Relaxed structures from a DFT study of a Ga vacancy near the interface of Al2O3 on Ga-terminated GaAs(001)

They can include metastable forms and reference structures, such as a clean host or a free molecule. Learned potentials proposed many of the starting structures, and made any amorphous part.

A periodic cell (Al112As96Ga111H4O190, charge -2, net moment 1 μB), relaxed in HSE06:
513
Lattice="11.3358 11.3358 0 -11.3358 11.3358 0 -0.0466 0.1965 31.2178" pbc="T T T"
O 1.75 4.086 0.223
Ga -2.663 8.688 0.161
Ga 8.667 8.682 0.163
Ga -8.764 8.817 0.232
Ga 2.57 8.817 0.236
O 1.758 15.416 0.226
Ga -11.203 11.246 0.326
Ga 0.141 11.248 0.331
Ga -3.164 14.076 0.26
Ga 8.17 14.075 0.267
Ga -5.527 16.829 0.334
Ga 5.805 16.819 0.337
Ga -6.07 11.803 0.489
Ga 5.265 11.799 0.493
Ga 2.866 2.906 0.977
Ga 2.87 14.233 0.98
As -1.517 4.287 1.393
As -1.515 15.617 1.385
As 1.265 7.142 1.478
As -4.268 7.258 1.489
As 7.072 7.256 1.496
As 1.263 18.48 1.471
As -1.433 10.04 1.749
As 4.105 10.045 1.708
As 9.896 10.041 1.743
As -7.24 10.056 1.708
As -9.992 12.67 1.916
As 1.356 12.659 1.93
As -4.368 12.792 1.873
As 6.97 12.784 1.878
As 4.374 4.433 1.964
As 4.379 15.756 1.977
Ga -2.873 5.732 2.933
Ga -2.863 17.06 2.938
Ga -0.114 2.959 3.013
Ga -5.728 8.603 3.008
Ga 5.612 8.6 3.032
Ga -0.111 14.29 3.002
Ga 2.695 17.17 3.043
Ga 2.709 5.848 3.062
Ga -0.023 8.52 3.075
Ga -0.037 19.853 3.067
Ga -2.882 11.371 3.199
Ga 8.449 11.358 3.214
Ga 2.803 11.331 3.321
Ga -8.55 11.35 3.313
Ga -5.629 14.296 3.346
Ga 5.706 14.269 3.36
As -1.48 18.449 4.45
As -1.49 1.551 4.515
As 1.333 4.347 4.459
As -1.481 7.113 4.456
As -7.174 7.224 4.465
As 4.19 7.201 4.486
As -4.338 9.954 4.535
As -1.483 12.883 4.513
As 1.337 15.671 4.456
As -4.196 4.418 4.58
As 1.352 9.901 4.613
As 7.027 9.924 4.552
As -7.133 12.847 4.626
As -4.197 15.761 4.575
As 1.32 21.257 4.589
As 4.224 12.802 4.659
Ga -0.057 5.746 5.93
Ga -5.746 5.793 5.902
Ga -2.889 8.531 5.919
Ga -0.062 11.421 5.923
Ga 11.242 11.414 5.943
Ga -0.07 17.07 5.912
Ga -2.864 2.93 6.001
Ga 2.752 2.967 5.97
Ga 5.691 5.853 5.978
Ga 2.826 8.539 6.028
Ga -5.707 11.415 5.996
Ga 5.666 11.351 6.045
Ga -2.851 14.288 5.981
Ga 2.744 14.264 5.951
Ga -2.935 19.768 5.985
Ga 2.779 19.907 5.989
As 4.191 4.404 7.331
As -1.484 9.992 7.324
As 9.816 9.992 7.324
As 4.191 15.694 7.33
As 1.337 1.501 7.354
As -1.451 4.341 7.387
As 1.361 7.128 7.383
As -4.328 7.164 7.366
As -7.148 10.007 7.389
As 1.35 12.819 7.37
As 7.067 12.836 7.398
As -4.298 12.868 7.372
As -1.468 15.7 7.39
As 1.34 18.491 7.361
As 6.842 7.356 7.494
As 4.228 9.95 7.457
Ga -2.993 17.172 8.689
Ga -0.067 2.905 8.805
Ga -2.906 5.737 8.788
Ga -5.727 8.595 8.797
Ga -0.042 8.602 8.768
Ga -8.577 11.429 8.796
Ga -2.877 11.425 8.752
Ga 2.789 11.395 8.821
Ga 5.589 14.248 8.765
Ga -5.749 14.31 8.762
Ga -0.077 14.253 8.783
Ga 2.776 17.097 8.765
Ga -0.094 19.941 8.766
Ga 2.85 5.821 8.864
Ga 8.406 11.341 8.858
As 4.296 7.4 10.01
As 6.846 9.88 9.978
As 1.371 4.339 10.149
As -1.491 7.185 10.175
As -4.291 10.025 10.176
As 1.359 9.989 10.246
As -1.49 12.828 10.209
As 4.208 12.829 10.21
As 9.852 12.809 10.207
As -7.145 12.856 10.181
As -4.338 15.722 10.192
As 1.357 15.676 10.157
As 7.01 15.657 10.213
As -1.543 18.537 10.16
As 4.173 18.526 10.207
As 1.345 21.34 10.219
Ga -0.035 5.76 11.548
Ga 5.524 5.902 11.505
Ga 8.332 8.694 11.505
Ga 5.726 11.355 11.531
Ga -0.078 17.127 11.516
Ga 2.744 2.93 11.58
Ga -5.73 5.784 11.611
Ga 2.833 8.507 11.613
Ga -2.899 8.604 11.606
Ga -5.706 11.44 11.585
Ga -0.052 11.432 11.639
Ga -2.959 14.242 11.594
Ga 2.749 14.247 11.564
Ga 8.404 14.186 11.631
Ga 11.274 11.434 11.657
Ga 2.761 19.933 11.668
As -1.448 4.315 12.922
As 4.151 4.391 12.92
As -1.456 15.665 12.912
As 1.326 7.134 13.042
As -4.355 7.254 13.043
As 6.965 7.277 12.999
As -7.088 10.042 13.033
As -1.465 9.983 13.049
As 4.251 10.039 13
As 9.843 9.97 13.019
As 4.138 15.687 12.955
As 1.311 18.467 13.036
As 1.374 1.534 13.057
As -4.349 12.818 13.09
As 6.979 12.79 13.098
As 1.369 12.871 13.052
Ga -2.852 5.76 14.246
Ga -2.877 17.127 14.209
Ga -0.068 2.984 14.437
Ga 2.767 5.708 14.433
Ga -8.459 11.5 14.438
Ga 2.893 11.482 14.411
Ga -5.863 14.317 14.375
Ga -0.074 14.328 14.421
Ga 5.482 14.279 14.394
Ga 2.763 17.049 14.438
Ga -0.026 8.587 14.482
Ga 5.54 8.626 14.546
Ga -2.91 11.332 14.478
Ga 8.433 11.321 14.476
Ga -0.055 19.934 14.469
Ga -5.791 8.623 14.579
As -4.358 4.445 15.584
As -4.354 15.795 15.572
As -1.501 7.052 15.827
As -9.767 9.958 15.776
As 1.579 9.963 15.776
As -1.472 12.836 15.797
As 9.864 12.828 15.803
As -1.51 18.389 15.817
As 4.003 7.209 15.878
As 3.999 18.545 15.886
As 1.354 4.316 15.956
As -7.226 13.003 15.983
As 4.104 12.983 15.988
As 1.348 15.654 15.951
As -4.253 9.965 16.076
As 7.078 9.959 16.07
Ga -3.13 14.237 16.886
Ga 8.208 14.224 16.895
Ga -5.722 5.834 17.042
Ga 5.613 5.835 17.039
Ga -11.116 11.531 16.973
Ga 0.221 11.53 16.968
Ga -5.532 11.744 17.213
Ga 5.806 11.731 17.216
Ga 0.156 5.976 17.324
Ga -3.134 8.033 17.338
Ga 0.149 17.317 17.317
Ga -3.141 19.375 17.332
Ga 2.373 2.727 17.599
Ga 2.377 14.06 17.595
Ga 2.653 8.564 17.656
Ga 2.643 19.916 17.672
O 0.905 7.675 17.913
O -4.352 13.121 17.895
O 6.98 13.115 17.903
O 0.901 19.015 17.913
O -4.674 7.172 17.959
O 6.662 7.168 17.961
H -6.315 16.11 18.057
H 5.014 16.116 18.06
O -10.046 12.573 18.191
O 1.285 12.576 18.187
O -0.171 10.415 18.433
O -0.167 21.749 18.437
O -2.638 3.681 18.469
O -2.635 15.02 18.463
O -7.029 8.388 18.658
O 4.306 8.384 18.662
O -6.537 11.218 18.69
O 4.797 11.21 18.694
Al -0.226 8.708 18.807
Al -0.235 20.042 18.807
O -0.09 5.078 18.929
O -1.909 8.022 18.861
O -0.088 16.417 18.924
O -1.913 19.356 18.86
O 2.815 3.883 19.012
O 2.816 15.217 19.009
O -9.017 9.986 19.22
O 2.312 9.984 19.22
Al -5.519 7.621 19.543
Al 5.816 7.619 19.543
Al -10.215 11.293 19.548
Al 1.12 11.295 19.544
Al -3.788 13.78 19.496
Al 7.544 13.777 19.503
Al -1.316 3.877 19.688
Al -1.313 15.215 19.682
Al -7.322 9.748 19.789
Al 4.003 9.744 19.789
Al 1.375 4.748 20.122
Al -6.117 12.116 20.1
Al 5.217 12.109 20.102
O -4.951 15.117 20.087
O 6.38 15.117 20.089
Al -6.954 15.381 20.075
Al 4.381 15.372 20.077
Al 1.377 16.086 20.116
O 4.931 6.06 20.239
O 4.937 17.403 20.24
O -2.211 2.309 20.329
O 1.885 6.587 20.292
O -4.41 12.084 20.324
O 6.923 12.082 20.33
O -2.208 13.646 20.322
O 1.89 17.924 20.29
O 0.332 3.169 20.36
O -3.986 6.915 20.403
O 0.334 14.508 20.355
O -3.99 18.249 20.406
O -5.265 9.301 20.46
O 6.071 9.298 20.465
Al -2.449 7.697 20.575
O -0.022 8.592 20.588
Al -2.453 19.031 20.574
O -0.02 19.929 20.586
O -6.979 13.559 20.681
O 4.356 13.554 20.68
Al -4.117 5.207 20.81
O -0.436 11.282 20.782
O 10.901 11.282 20.785
Al -4.113 16.54 20.81
O -2.301 4.916 20.867
O -2.298 16.252 20.864
Al 3.47 6.69 21.045
O -9.478 12.221 21.004
O 1.856 12.223 21.001
Al 3.474 18.027 21.043
O -2.596 9.373 21.115
O 8.74 9.372 21.114
O -7.511 8.446 21.172
O 3.823 8.442 21.173
Al -4.003 10.503 21.211
Al 7.333 10.5 21.214
O -7.05 11.015 21.182
O 4.281 11.01 21.184
O 3.093 4.651 21.282
O 3.099 15.987 21.28
Al 0.576 7.071 21.408
Al -1.598 12.461 21.356
Al 9.738 12.459 21.36
Al 0.579 18.408 21.405
Al -0.928 9.798 21.588
O 0.303 16.634 21.647
Al -0.927 21.133 21.588
Al 0.898 2.205 21.671
O 0.301 5.296 21.65
Al 0.898 13.544 21.667
Al -7.94 12.514 21.81
Al 3.394 12.512 21.81
O -1.448 18.478 22.049
O -1.449 7.142 22.051
Al -6.307 9.269 22.24
Al 5.028 9.268 22.238
O -2.768 11.581 22.234
O 8.568 11.577 22.237
Al -1.349 5.269 22.389
Al -1.346 16.606 22.387
O -4.579 5.209 22.532
O -4.579 16.543 22.53
O -0.567 1.843 22.626
O -0.567 13.182 22.621
O 2.159 2.744 22.821
O 2.16 14.08 22.819
O 3.549 6.551 22.919
O -4.86 10.326 22.85
O 6.475 10.325 22.853
O 3.55 17.888 22.918
Al 2.986 4.478 23.035
O 1.055 7.684 23.014
O -5.296 7.874 23.043
O 6.039 7.872 23.044
Al 2.988 15.814 23.033
O 1.056 19.021 23.012
O -2.314 3.858 23.319
Al -5.945 6.187 23.33
Al 5.391 6.186 23.33
O -0.584 9.686 23.323
O -4.66 13.45 23.272
O 6.676 13.45 23.273
O -2.313 15.194 23.317
O -0.583 21.02 23.324
O -7.348 12.193 23.453
O 3.987 12.193 23.454
Al -4.104 15.135 23.513
Al 7.231 15.136 23.514
O -7.607 9.408 23.601
O 3.729 9.406 23.601
O -6.703 15.711 23.628
O 4.634 15.712 23.628
Al -0.682 7.624 23.82
Al 2.652 7.921 23.786
Al -3.674 11.683 23.76
Al 7.662 11.682 23.762
Al -0.681 18.96 23.819
Al 2.653 19.258 23.786
Al -1.497 2.459 24.001
O -0.703 5.829 24.022
Al -1.496 13.795 23.998
O -0.701 17.165 24.02
Al -4.201 8.867 24.092
Al 7.134 8.867 24.093
O -9.845 12.017 24.273
O 1.491 12.018 24.272
Al -5.999 12.955 24.278
Al 5.336 12.954 24.279
Al -8.253 10.896 24.448
Al 3.083 10.895 24.448
Al 0.382 10.662 24.47
Al 0.382 21.997 24.471
Al 1.536 2.57 24.606
O 2.026 4.439 24.556
O -3.089 10.191 24.576
O 8.246 10.19 24.578
Al 1.537 13.905 24.605
O 2.028 15.775 24.555
O -2.561 7.813 24.685
O -2.56 19.148 24.685
O -2.57 12.729 24.838
O 8.764 12.729 24.842
O -0.178 3.085 24.956
O -9.568 9.687 25.006
O 1.767 9.687 25.006
O -0.177 14.422 24.953
O -6.027 6.286 25.082
O 5.309 6.285 25.083
O -4.912 11.833 25.21
O 6.423 11.833 25.212
O -4.512 15.549 25.162
O 6.823 15.55 25.163
Al -0.463 4.806 25.391
Al -6.319 15.792 25.414
Al 5.016 15.792 25.414
Al -0.463 16.142 25.389
O 2.324 7.183 25.464
Al -1.851 9.379 25.502
O -6.655 13.982 25.52
O 4.68 13.983 25.519
O 2.325 18.519 25.463
Al -1.851 20.714 25.502
O -0.312 8.173 25.563
O -5.22 8.957 25.628
O 6.116 8.956 25.629
O -0.311 19.508 25.562
O -0.722 10.772 25.823
O -0.723 22.107 25.824
O -7.345 11.396 25.926
O 3.991 11.394 25.927
Al 2.245 5.461 26.011
Al 2.246 16.797 26.01
Al 1.336 8.464 26.221
Al 1.336 19.799 26.221
O -1.94 5.13 26.325
Al -5.474 7.333 26.343
Al 5.861 7.332 26.344
O -1.939 16.466 26.323
O 2.025 2.294 26.367
Al -5.684 10.527 26.372
Al 5.65 10.526 26.373
Al -3.538 12.479 26.415
Al 7.795 12.48 26.418
O 2.025 13.629 26.366
Al -2.37 7.098 26.498
Al -2.369 18.433 26.499
O 3.755 4.87 26.636
Al -7.635 13.06 26.597
Al 3.701 13.06 26.597
O 3.756 16.207 26.636
Al -3.724 4.568 26.722
O 0.626 5.231 26.727
Al -3.723 15.904 26.721
O 0.626 16.567 26.725
O -3.99 6.505 26.821
O -3.99 17.84 26.821
O -3.416 14.109 27.033
O 7.918 14.109 27.036
O -2.451 8.907 27.096
O -2.451 20.241 27.097
O -6.715 7.239 27.586
O 4.619 7.239 27.585
Al -0.797 11.078 27.553
Al 10.537 11.078 27.554
O -4.644 11.484 27.604
O 6.689 11.484 27.607
O 2.085 9.017 27.742
O 2.085 20.352 27.743
Al 0.858 2.293 27.766
O -6.512 9.843 27.84
O 4.823 9.842 27.843
O -2.255 12.018 27.791
O 9.079 12.017 27.794
Al 0.859 13.628 27.767
O -5.295 15.864 27.782
O 6.04 15.866 27.784
O -0.666 3.158 27.984
O -1.385 6.913 27.986
O -10.642 11.886 28.017
O 0.695 11.886 28.018
O -0.664 14.493 27.982
O -1.383 18.247 27.986
Al -0.936 5.171 28.086
Al -0.933 16.506 28.085
O -6.989 13.006 28.211
O 4.347 13.006 28.211
Al 4.5 5.543 28.255
Al 4.499 16.879 28.256
Al -2.325 2.647 28.421
Al -7.595 8.541 28.382
Al 3.739 8.54 28.384
Al -2.324 13.982 28.418
O -0.325 9.693 28.507
O -0.325 21.028 28.507
O -2.727 4.512 28.716
O -2.727 15.847 28.713
Al -1.674 8.541 28.765
Al -6.517 11.31 28.774
Al 4.823 11.311 28.774
Al -1.675 19.876 28.766
Al -9.915 10.347 28.918
Al 1.423 10.347 28.919
O 1.864 2.837 29.101
O 3.005 5.398 29.074
O 1.865 14.172 29.101
O 3.005 16.735 29.076
Al -3.645 11.45 29.213
Al 7.693 11.448 29.217
Al -4.4 4.847 29.28
O -8.321 11.292 29.279
O 3.017 11.291 29.281
Al -4.4 16.183 29.278
Al -8.204 13.051 29.528
Al 3.133 13.05 29.528
O 0.089 5.334 29.574
O 0.091 16.666 29.574
O -5.676 6.002 29.736
O 5.663 6.005 29.732
O -2.91 9.839 29.711
O 8.426 9.836 29.71
Al 1.709 4.577 29.773
Al 1.712 15.91 29.775
O -3.045 13.178 29.866
O 8.291 13.179 29.871
O -7.828 8.494 30.055
O 3.5 8.49 30.055
O -5.329 11.446 30.074
O 6.009 11.446 30.077
H -0.557 0.954 30.402
H -0.552 12.297 30.414
O -1.552 7.716 30.46
O -1.551 19.05 30.46
O 1.177 10.141 30.699
O 1.178 21.476 30.698
O -4.417 15.557 30.911
O 6.918 15.557 30.914
O -7.398 13.3 31.045
O 3.94 13.299 31.045
Ga -0.474 6.25 31.141
Ga -0.476 17.583 31.138
